one Ca atom on substrate-free monolayer 1H-WSe2 with one vacant W site
functional: HSE06+rVV10 on r2SCAN+rVV10 geometries
remark: not checked against measurements; assumes that the spin changes freely; leaving the opening costs more
activation energy for penetration of the sheet from its lowest-energy site: 2.48 eV

gas-phase dissociative ionization e⁻ + GeH2(NHMe2) → GeH(NHMe2)⁺ + H + 2 e⁻
functional: PBE0-D3(BJ)//ωB97X-D3(BJ)
remark: not checked against measurements
thermochemical threshold Eth(0 K): 9.02 eV

Pt(111) at a terrace loading of 3.7 F/nm², etch step *PtF + *F → PtF2(g) (the Pt is an adatom, and takes F from the terrace), 1.07 nm^2 surface supercell
functional: transition-state theory on rev-vdW-DF2//r2SCAN+rVV10
remark: not checked against measurements; a higher saddle may lie on the way; its electronic state is in doubt; the products lie above the transition state
log10(k [s⁻¹]) of the activated step at 25 °C: 7.7
log10(k [s⁻¹]) of the activated step at 250 °C: 9.6
log10(k [s⁻¹]) of the activated step at 600 °C: 10.6

Ti-doped Cu(111)/bcc Ta(110) coincidence interface, one impurity atom per 0.78 nm², near-coincidence match of 14:10 surface cells, in-plane rotation 10.2°, misfit accommodated by straining the tantalum 3.1% and -2.7%
functional: DFT-PBEsol
remark: not checked against measurements; an idealized interface, with no sites tried inside the Ta
minimum segregation energy over all sites, relative to a substitutional site in bulk Cu (negative if bound): -0.31 eV

amorphous InGaO_x (In/Ga = 1/2), O atom (bonded to 2 In and 2 Ga; to 2 In and 1 Ga without the defect; 3.47 Å from the defect) at interstitial H (charge -1; as a hydroxyl; nearest metals Ga at 2.3 Å, Ga at 2.6 Å, Ga at 2.7 Å, In at 2.8 Å and Ga at 3.1 Å)
functional: DFT-r2SCAN
remark: such values missed their lab check; a learned potential made the glass; metals trap two of the electrons, and in HSE06 such forms are almost never as stable as charge +1; includes a lasting rearrangement of the glass
¹⁷O QCC (C_Q): -2.50 MHz
asymmetry parameter of the nuclear quadrupole interaction: 0.50

clean Cu(111) compared with amorphous SiO2 with an OH density of 4.1 nm⁻², initial uptake of HfCl4 after the inhibitor trimethoxy(propyl)silane (100 Pa; a full layer wherever it stays), precursor partial pressure 10 Pa
functional: transition-state theory on rev-vdW-DF2//r2SCAN+rVV10 (no better than guessing on published processes)
remark: this method missed its lab check on sticking probabilities; first steps on ideal surfaces, not a film's selectivity; one patch of a glass that a learned potential made; the limits are for a further step that takes 1 s or no time; the slab has a lower form; this approach missed its lab check on selectivity
lower bound on the uptake rate on Cu(111) relative to that on SiO2 at 150 °C, as log10: -8.7
lower bound on the uptake rate on Cu(111) relative to that on SiO2 at 250 °C, as log10: -9.8
lower bound on the uptake rate on Cu(111) relative to that on SiO2 at 350 °C, as log10: -10.1
log10(uptake rate on Cu(111) / uptake rate on SiO2) at 150 °C, upper limit: 0.1
log10(uptake rate on Cu(111) / uptake rate on SiO2) at 250 °C, upper limit: 0.4
log10(uptake rate on Cu(111) / uptake rate on SiO2) at 350 °C, upper limit: 0.9

missing oxygen atom in a low-density amorphous InGaZnO4 network of 4.75 g/cm³, N = 168 atoms, sample 7
functional: HSE06 + transition-state theory with r2SCAN prefactors
remark: a learned potential made the glass; not checked against measurements
log10 of the defect diffusion coefficient in cm²/s at 100 °C, with the Fermi level at the CBM and trapping at charge 0: -31.6
log10 of the defect diffusion coefficient in cm²/s at 200 °C, with the Fermi level at the CBM and trapping at charge 0: -25.5
log10 of the defect diffusion coefficient in cm²/s at 300 °C, with the Fermi level at the CBM and trapping at charge 0: -21.5
log10 of the defect diffusion coefficient in cm²/s at 400 °C, with the Fermi level at the CBM and trapping at charge 0: -18.7

aqueous [Ti(H3SiO4)2(H2O)4]²⁺, octahedral, singlet, ligand bound by 2 O, protonated at O ×6; ligand, in any protonation state: silicate
functional: ωB97M-V/SMD//B3LYP-D4 with 12 explicit outer waters
total IAO charge of the explicit outer hydration shell: 0.88 e

4H-silicon carbide (space group P63mc, No. 186), phosphorus-on-silicon substitution neighboring a native carbon interstitial, 4H polytype, charge +1, spin 1, on the hexagonal site of Si, about Cs symmetry, nucleus: P with 4 C at 1.70 to 1.82 Å, part of the defect, 2.61 Å from the atom with the most spin
functional: r2SCAN on HSE06 geometries
remark: the isotropic part lacks core polarization
isotropic hfcc a(³¹P): 170 MHz
³¹P anisotropic hyperfine coupling constant b (A∥ = a + 2b): 9.69 MHz

a-Al2O3 with a surface OH coverage of 7.2 per nm², reaction OH* + PhPO3H2 → C6H6O3P* + H2O (PhPO3H2 = phenylphosphonic acid), 1.11 nm² surface unit cell, gas-phase pressure of 10 Pa
functional: transition-state theory on ωB97M-V//r2SCAN+rVV10
remark: r2SCAN+rVV10 missed its lab check on sticking probabilities; includes a surface proton's move; one patch of a glass that a learned potential made; the slab has a lower form; with estimated vibrations
Arrhenius activation energy Ea with the adsorbed state as initial state, T = 250 °C: 0.47 eV
log10 of the forward rate constant from the adsorbed state (s⁻¹) at 250 °C: 9.7

elementary step cyclo[CH2CH2CH2CH2CH]_ads → cyclo[CH2CH2CH2CHCH]_ads + H_ads at the Si-terminated NiSi2(111) surface
functional: r2SCAN+rVV10//rev-vdW-DF2
remark: the same calculation in rev-vdW-DF2 missed its lab check
ETS − EIS, with the adsorbed reactant as initial state: 1.64 eV

amorphous Si3N4 with 4.3 NH2 and 4.3 NH per nm², reaction [C5H9O2]* + Hf(NMe2)4 → NMe2* + [C5H9O2]Hf(NMe2)3 (Hf(NMe2)4 = tetrakis(dimethylamido)hafnium) at a full inhibitor layer of pivalic acid (bound by tBuCOOH + NH2* → C5H9O2* + NH3; 3.4 per nm²), less one molecule per cell,, 1.16 nm² cell
functional: r2SCAN+rVV10
remark: not checked against measurements; from a constrained structure, not a true saddle; its edge-sharing tetrahedra may be unusually reactive; one patch of a glass that a learned potential made; the slab has a lower form
transition-state energy relative to the separated reactants: 2.83 eV
activation energy Ea referenced to the adsorbed state: 3.59 eV